Simulation summary

We ran HSE06 on r2SCAN geometries on an O atom (bonded to 2 Ga and 1 Zn; 3.27 Å from the defect) at an O vacancy holding two H (charge +2; as one H on metal and a hydroxyl; the missing O was bonded to 3 Ga; nearest metals Ga at 1.8 Å, Ga at 1.8 Å, Ga at 2.5 Å, Ga at 3.3 Å and Ga at 3.4 Å) in amorphous Ga-Zn mixed oxide with a molar Ga-to-Zn ratio of 5:1 (remark: such values missed their lab check; a learned potential made the glass; the sign means little, as η is near 1) and found that its ¹⁷O NMR quadrupolar coupling parameter C_Q is -3.86 MHz.
We ran HSE06 on r2SCAN geometries on an O atom (bonded to 3 In and 1 Ga; 2.27 Å from the defect) at interstitial H (charge -1; as a hydroxyl; nearest metals In at 2.4 Å, Ga at 2.6 Å, In at 2.6 Å, In at 2.7 Å and In at 2.8 Å) in amorphous In-Ga mixed oxide with a molar In-to-Ga ratio of 3:1 (remark: such values missed their lab check; a learned potential made the glass; it may ionize in a larger cell; metals trap two of the electrons, and in HSE06 such forms are almost never as stable as charge +1) and found that its ¹⁷O NMR quadrupolar coupling parameter C_Q is -3.21 MHz.
When an O atom (bonded to 2 Ga and 1 Zn; 2.99 Å from the defect) at an O vacancy (charge 0; the missing O was bonded to 2 Ga and 2 Zn; nearest metals Zn at 2.1 Å, Ga at 2.2 Å, Ga at 2.2 Å, Zn at 2.3 Å and Ga at 3.5 Å) in amorphous Ga-Zn oxide (Ga:Zn = 2:1) is calculated with HSE06 on r2SCAN geometries (remark: such values missed their lab check; a learned potential made the glass), the ¹⁷O NMR quadrupolar coupling parameter C_Q is 4.49 MHz.
When an O atom (bonded to 2 In and 1 Ga; 2.56 Å from the defect) at interstitial H (charge -1; as H on metal; nearest metals Ga at 1.6 Å, Zn at 1.8 Å, Ga at 2.9 Å, Ga at 3.2 Å and In at 3.4 Å) in amorphous In-Ga-Zn-O (In:Ga:Zn = 3:2:1) is calculated with HSE06 on r2SCAN geometries (remark: such values missed their lab check; a learned potential made the glass; usually not the lowest form at this charge), the ¹⁷O NMR quadrupolar coupling parameter C_Q is 5.60 MHz.
We ran r2SCAN on an O atom (bonded to 1 In and 2 Ga; 3.94 Å from the defect) at an O vacancy holding one H (charge +1; as H on metal; the missing O was bonded to 1 In and 2 Ga; nearest metals Ga at 1.7 Å, In at 2.1 Å, Ga at 2.3 Å, Ga at 3.2 Å and Ga at 3.4 Å) in amorphous In-Ga mixed oxide with a molar In-to-Ga ratio of 1:5 (remark: such values missed their lab check; a learned potential made the glass; the sign means little, as η is near 1) and found that its ¹⁷O NMR quadrupolar coupling parameter C_Q is -4.83 MHz and its ηQ is 0.96.
We ran LAK on r2SCAN geometries on an O atom (bonded to 4 In; 2.95 Å from the defect) at an O vacancy holding one H (charge +1; as H on metal; the missing O was bonded to 3 In and 1 Zn; nearest metals In at 2.1 Å, In at 2.2 Å, In at 2.6 Å, Zn at 3.3 Å and In at 3.4 Å) in amorphous In-Zn mixed oxide with a molar In-to-Zn ratio of 5:1 (remark: such values missed their lab check; a learned potential made the glass; the sign means little, as η is near 1) and found that its ¹⁷O NMR quadrupolar coupling parameter C_Q is 1.27 MHz.
When an O atom (bonded to 2 In, 1 Ga and 1 Zn; 3.87 Å from the defect) at interstitial H (charge -1; as H on metal; nearest metals In at 1.9 Å, In at 2.5 Å, In at 2.5 Å, Zn at 2.5 Å and Ga at 2.7 Å) in amorphous In-Ga-Zn oxide (In:Ga:Zn = 2:1:3) is calculated with r2SCAN (remark: such values missed their lab check; a learned potential made the glass; usually not the lowest form at this charge), the ¹⁷O NMR quadrupolar coupling parameter C_Q is 3.33 MHz and the ηQ is 0.65.
When an O atom (bonded to 3 In and 1 Ga; 2.65 Å from the defect) at an O vacancy holding one H (charge +1; as H on metal; the missing O was bonded to 3 In and 1 Ga; nearest metals In at 2.2 Å, In at 2.2 Å, In at 2.2 Å, Ga at 2.3 Å and Ga at 4.0 Å) in amorphous In-Ga mixed oxide with a molar In-to-Ga ratio of 2:1 is calculated with HSE06 on r2SCAN geometries (remark: such values missed their lab check; a learned potential made the glass), the ¹⁷O NMR quadrupolar coupling parameter C_Q is 2.94 MHz.
We ran HSE06 on r2SCAN geometries on an O atom (bonded to 1 In and 3 Zn; 2.40 Å from the defect) at interstitial H (charge -1; as H on metal; nearest metals Zn at 1.6 Å, Zn at 1.8 Å, Zn at 2.2 Å, Zn at 3.3 Å and Zn at 3.3 Å) in amorphous In-Zn mixed oxide with a molar In-to-Zn ratio of 1:5 (remark: such values missed their lab check; a learned potential made the glass; usually not the lowest form at this charge; includes a lasting rearrangement of the glass) and found that its ¹⁷O NMR quadrupolar coupling parameter C_Q is 2.33 MHz.
We ran HSE06 on r2SCAN geometries on an O atom (bonded to 1 In, 1 Ga and 2 Zn; to 1 In and 3 Zn without the defect; 3.46 Å from the defect) at an O vacancy holding one H (charge -1; as H on metal; the missing O was bonded to 4 Zn; nearest metals Zn at 1.8 Å, Zn at 1.9 Å, Zn at 2.1 Å, Zn at 2.1 Å and Ga at 3.5 Å) in amorphous In-Ga-Zn-O (In:Ga:Zn = 5:1:6) (remark: such values missed their lab check; a learned potential made the glass; it may ionize in a larger cell; metals trap two of the electrons, and in HSE06 such forms are almost never as stable as charge +1; the sign means little, as η is near 1) and found that its ¹⁷O NMR quadrupolar coupling parameter C_Q is 2.40 MHz.
When an O atom (bonded to 2 In and 1 Ga at 1.87 to 2.17 Å) in amorphous In-Ga-Zn-O (In:Ga:Zn = 1:2:1) (undefected host, quenched structure no. 7) is calculated with HSE06 on r2SCAN geometries (remark: such values missed their lab check; a learned potential made the glass), the ¹⁷O NMR quadrupolar coupling parameter C_Q is 6.14 MHz.
When an O atom (bonded to 2 In and 2 Zn; 3.36 Å from the defect) at an O vacancy holding two H (charge +2; as one H on metal and a hydroxyl; the missing O was bonded to 2 In and 1 Zn; nearest metals Zn at 1.9 Å, In at 2.0 Å, In at 2.0 Å, In at 3.2 Å and Zn at 3.9 Å) in amorphous In-Zn oxide (In:Zn = 1:2) is calculated with HSE06 on r2SCAN geometries (remark: such values missed their lab check; a learned potential made the glass), the ¹⁷O NMR quadrupolar coupling parameter C_Q is 1.81 MHz.
When an O atom (bonded to 2 In and 1 Ga at 1.83 to 2.20 Å) in amorphous In-Ga mixed oxide with a molar In-to-Ga ratio of 1:2 (undefected host, quenched structure no. 7) is calculated with r2SCAN (remark: such values missed their lab check; a learned potential made the glass; the sign means little, as η is near 1), the ¹⁷O NMR quadrupolar coupling parameter C_Q is 3.59 MHz and the ηQ is 0.91.
We ran r2SCAN on an O atom (bonded to 2 In and 1 Zn; 3.64 Å from the defect) at an O vacancy with one H 2.3 Å away (charge -1; as H on metal; the missing O was bonded to 2 In and 1 Ga; the metals nearest to the vacant site are Ga at 1.4 Å, In at 1.8 Å, In at 2.2 Å, Ga at 3.3 Å and Zn at 3.5 Å) in amorphous InGaZnO4 (cooled at 3 K/ps) (remark: such values missed their lab check; a learned potential made the glass; metals trap two of the electrons, and in HSE06 such forms are almost never as stable as charge +1) and found that its ¹⁷O NMR quadrupolar coupling parameter C_Q is 4.36 MHz and its ηQ is 0.78.
When an O atom (bonded to 4 Zn at 1.94 to 2.05 Å) in amorphous Ga-Zn mixed oxide with a molar Ga-to-Zn ratio of 1:5 (undefected host, quenched structure no. 5) is calculated with r2SCAN (remark: such values missed their lab check; a learned potential made the glass), the ¹⁷O NMR quadrupolar coupling parameter C_Q is -2.45 MHz and the ηQ is 0.14.
We ran HSE06 on r2SCAN geometries on an O atom (bonded to 1 Ga and 2 Zn; 3.32 Å from the defect) at an O vacancy holding one H (charge -1; as H on metal; the missing O was bonded to 1 Ga and 3 Zn; nearest metals Ga at 1.8 Å, Zn at 2.6 Å, Zn at 2.6 Å, Zn at 2.7 Å and Ga at 2.8 Å) in amorphous Ga-Zn oxide (Ga:Zn = 1:1) (remark: such values missed their lab check; a learned potential made the glass; metals trap two of the electrons; includes a lasting rearrangement of the glass) and found that its ¹⁷O NMR quadrupolar coupling parameter C_Q is 5.06 MHz.